Simulation summary

r2SCAN + Landauer transport predicts that N segregated to the Σ3 (111)[1-10] symmetric tilt GB in body-centred cubic W (interstitial, 1.44 solute atoms per nm²) (remark: this method missed its lab check on pure metals' clean boundaries; may not be converged) has an excess specific resistance relative to the clean boundary of -0.13 fΩ m², an ASR (area-specific resistance) of 1.34 fΩ m², a R̄ of 53.1 % and an area-normalised Landauer conductance, G/A of 0.3971 ×10¹⁵ S/m². LAK + Landauer transport predicts that W at the Σ7 (321)[-111] symmetric tilt grain boundary in fcc Rh (substituting for Rh, 3.7 solute atoms per nm²) (remark: the same calculation in r2SCAN missed its lab check on pure metals' clean boundaries; the solute hardly binds there; the solute's site lies off the boundary plane; may not be converged) has an excess specific resistance relative to the clean boundary of 0.174 fΩ m², an ASR (area-specific resistance) of 0.669 fΩ m², a R̄ of 60.9 % and an area-normalised Landauer conductance, G/A of 0.9102 ×10¹⁵ S/m². LAK + Landauer transport predicts that Si substituting for Cu at the Σ5 (310)[001] symmetric tilt grain boundary in θ-CuAl2 (2.2 solute atoms per nm²) (remark: the same calculation in r2SCAN missed its lab check on pure metals' clean boundaries; may include another fault beside the boundary; the solute hardly binds there; the solute's site lies off the boundary plane; may not be converged) has an excess specific resistance relative to the clean boundary of 0.132 fΩ m², an ASR (area-specific resistance) of 0.656 fΩ m², a R̄ of 37.3 % and an area-normalised Landauer conductance, G/A of 0.5690 ×10¹⁵ S/m². LAK + Landauer transport predicts that F in fcc Ir (at the Σ7 (321)[-111] STGB) (substituting for Ir, 1.21 solute atoms per nm²) (remark: the same calculation in r2SCAN missed its lab check on pure metals' clean boundaries; may not be converged) has an excess specific resistance relative to the clean boundary of 0.006 fΩ m², an ASR (area-specific resistance) of 0.823 fΩ m², a R̄ of 61.8 % and an area-normalised Landauer conductance, G/A of 0.7518 ×10¹⁵ S/m². r2SCAN + Landauer transport predicts that nickel replacing ruthenium at a Σ9 (221)/[1-10] symmetrical tilt grain boundary in RuAl with the CsCl structure (3.75 solute atoms per nm²) (remark: this method missed its lab check on pure metals' clean boundaries; the solute hardly binds there; the solute's site lies off the boundary plane; may not be converged) has an excess specific resistance relative to the clean boundary of 0.425 fΩ m², an ASR (area-specific resistance) of 1.28 fΩ m², a R̄ of 63.8 % and an area-normalised Landauer conductance, G/A of 0.4999 ×10¹⁵ S/m². PBEsol + Landauer transport gives Sc at the Σ13 (510) symmetric tilt boundary with a [001] tilt axis in bcc molybdenum (substituting for Mo, 1.32 solute atoms per nm²) (remark: the same calculation in r2SCAN missed its lab check on pure metals' clean boundaries; may not be converged) an excess specific resistance relative to the clean boundary of 0.125 fΩ m², an ASR (area-specific resistance) of 0.685 fΩ m², a R̄ of 46.6 % and an area-normalised Landauer conductance, G/A of 0.6797 ×10¹⁵ S/m². r2SCAN + Landauer transport predicts that Ta at the Σ17 (410)[001] symmetric tilt grain boundary in fcc Cu (substituting for Cu, 1.26 solute atoms per nm²) (remark: this method missed its lab check on pure metals' clean boundaries; may not be converged) has an excess specific resistance relative to the clean boundary of 0.224 fΩ m², an ASR (area-specific resistance) of 0.353 fΩ m², a R̄ of 28.6 % and an area-normalised Landauer conductance, G/A of 0.8108 ×10¹⁵ S/m². r2SCAN + Landauer transport predicts that Mo on the Si site at the (011) twin boundary in MnP-type NiSi (3.01 solute atoms per nm²) (remark: this method missed its lab check on pure metals' clean boundaries; the solute hardly binds there; the solute's site lies off the boundary plane; the solute changed the boundary's structure; may not be converged) has an excess specific resistance relative to the clean boundary of 0.62 fΩ m², an ASR (area-specific resistance) of 2.46 fΩ m², a R̄ of 58.1 % and an area-normalised Landauer conductance, G/A of 0.2361 ×10¹⁵ S/m². r2SCAN + Landauer transport predicts that S substituting for Si at the (101) twin boundary in C54 TiSi₂ (1.24 solute atoms per nm², with a the shortest axis and c the longest) (remark: this method missed its lab check on pure metals' clean boundaries; the solute hardly binds there; the solute's site lies off the boundary plane; may not be converged) has an excess specific resistance relative to the clean boundary of 0.228 fΩ m², an ASR (area-specific resistance) of 1.21 fΩ m², a R̄ of 43.8 % and an area-normalised Landauer conductance, G/A of 0.3618 ×10¹⁵ S/m². PBEsol + Landauer transport gives the Σ3 (112)[1-10] symmetric tilt grain boundary in L1₂ Al₃Sc with Cl at the Al site (1.22 solute atoms per nm²) (remark: the same calculation in r2SCAN missed its lab check on pure metals' clean boundaries; may not be converged) an excess specific resistance relative to the clean boundary of 0.14 fΩ m², an ASR (area-specific resistance) of 1.88 fΩ m², a R̄ of 51.5 % and an area-normalised Landauer conductance, G/A of 0.2738 ×10¹⁵ S/m². r2SCAN + Landauer transport predicts that Co_Ni substitution at the Σ3 (111)[1-10] STGB in CsCl-type NiAl (3.52 solute atoms per nm²) (remark: this method missed its lab check on pure metals' clean boundaries; what a magnetic solute adds depends strongly on the functional; the functionals differ on the solute's moment; may not be converged) has an excess specific resistance relative to the clean boundary of 0.182 fΩ m², an ASR (area-specific resistance) of 0.881 fΩ m², a R̄ of 48.8 % and an area-normalised Landauer conductance, G/A of 0.5536 ×10¹⁵ S/m². LAK + Landauer transport gives Mg guest atoms at the symmetric (11-21)[1-100] tilt boundary of hcp Ru (substituting for Ru, 4.77 solute atoms per nm²) (remark: the same calculation in r2SCAN missed its lab check on pure metals' clean boundaries; the solute changed the boundary's structure; may not be converged) an excess specific resistance relative to the clean boundary of 0.262 fΩ m², an ASR (area-specific resistance) of 0.660 fΩ m², a R̄ of 51.0 % and an area-normalised Landauer conductance, G/A of 0.7719 ×10¹⁵ S/m².